DFT results

- Mo2S3Se (P-3m1), +1% biaxial strain in the (0001) plane: GFN1-xTB (tight binding) (remark: doubtful: it relaxed to a cell whose proportions differ from the given one's by over 8%) hole effective mass (harmonic mean over directions) 1.098 m₀, energy difference ΔE with respect to the unstrained lattice 2.017 meV per atom, average in-plane stress (tensile positive) 1.718 GPa